With DFT (LDA), we obtain for CsI3Tl2 (P-3m1, #164) a mean electron mass of 0.34 electron masses.
Calculations on Ag2Hg2P2Se3S5 (P1) with DFT (r2SCAN) yield a mean electron mass of 0.25 electron masses.
With DFT-PBEsol, we obtain for HgSe3Zn2 (Imm2, #44) a mean electron mass of 0.04 electron masses.
With WC, we obtain for AgS2Y (C2/m, #12) a mean electron mass of 0.92 electron masses.